mBJ predicts that ordered Sn0.5Si0.5O2 (space group P312) has a calculated band gap of 4.57 eV.

HSE06+D3(BJ) gives CH6F6N3As (space group R-3m) a calculated band gap of 5.51 eV.

Measurements on Mo2GaC (MAX phase) find a band gap of 0 eV (a metal, no gap). HSE06 gives Mo2GaC (space group C2/m) a calculated band gap of 0.00 eV.

HSEsol predicts that selenium monosulfide (space group P1) has a calculated band gap of 2.55 eV.

PBE0 predicts that YLuO3 (space group Pnma) ((100) biaxial strain, ε_∥ = +3%, ε_⊥ = 0) has a calculated band gap of 6.34 eV.

PBE0 predicts that PoBiBr (space group P3m1) (+2% [11-20] uniaxial strain) has a calculated band gap of 1.66 eV.

r2SCAN+D4 gives ordered As2Te1.5S1.5 (space group Cm) a calculated band gap of 0.85 eV.

rev-vdW-DF2 gives LaYAl2O6 (space group Imm2) a calculated band gap of 4.09 eV.

HSE06 predicts that Cu4PtAl5 (space group P4/mmm) has a calculated band gap of 0.00 eV.

SCAN+rVV10 gives Cs5AuO2Se (space group P4/mmm) a calculated band gap of 1.26 eV.

LDA gives YRuIn5 (space group P4/mmm) a calculated band gap of 0.00 eV.

HSE06 predicts that InPd4BiSb2 (space group P1) has a calculated band gap of 0.00 eV.

DD-PBE0 predicts that C5H13Cl3N2Zn (space group P21) (at 6 GPa) has a calculated band gap of 8.61 eV.

HSE06 predicts that WGaBr6 (space group F-43m) has a calculated band gap of 0.00 eV.

optB88-vdW gives Nb2Mo3Se10 (space group Cm) ((001)-plane biaxial strain: -2.4%) a calculated band gap of 0.00 eV.

DD-r2SCANH predicts that Cd3Be2Te5 (space group Imm2) has a calculated band gap of 2.42 eV.

AM05 gives Rh5GaP (space group P4/mmm) a calculated band gap of 0.00 eV.

HSE06 gives TiSn3S7Te (space group P3m1) (-1.2% [11-20] uniaxial strain) a calculated band gap of 0.00 eV.

HSE06 gives Pt3RhCo6 (space group P3m1) a calculated band gap of 0.00 eV.

HSE06 gives W2IrCo2Si4 (space group P3m1) a calculated band gap of 0.00 eV.

HISS+SOC gives ZrVSb (space group I4/mmm) a calculated band gap of 0.00 eV.

PBEsol gives NpAlGa (space group P63/mmc) a calculated band gap of 0.00 eV.

HSEsol predicts that Sc2OsNi (space group P4/mmm) has a calculated band gap of 0.00 eV.

Hartree-Fock predicts that SnPt2Se6 (space group C2/m) has a calculated band gap of 5.85 eV.

WC gives SnBi4S7 (space group Cm) (-3% uniaxial strain along [100]) a calculated band gap of 0.37 eV.

In experiments on MoGe2 (phase not stated), the band gap is 0 eV (metallic, no gap). MS2 gives beta-molybdenum digermanide (space group I4/mmm) a calculated band gap of 0.00 eV.

r2SCAN-L predicts that FeCo2Pd (space group P4/mmm) (constrained to the FeCo2Ni lattice) has a calculated band gap of 0.00 eV.

As measured, B2O3 (P3121) has a band gap of 9.0 eV (α, hexagonal). HSE06@PBE gives boric oxide-I (starting from the P3121 structure) a calculated band gap of 8.53 eV.

HISS gives Co5In2Ni (space group R3m) a calculated band gap of 0.00 eV.

r2SCAN gives BaCrF6 (space group Fm-3m) (spiral magnetic structure, 120° turn angle) a calculated band gap of 0.00 eV.

HSE06 predicts that potassium pentachlorooxomolybdate(V) (space group I4mm) has a calculated band gap of 2.59 eV.

PBEsol gives Ag2Au (space group P-3m1) a calculated band gap of 0.00 eV.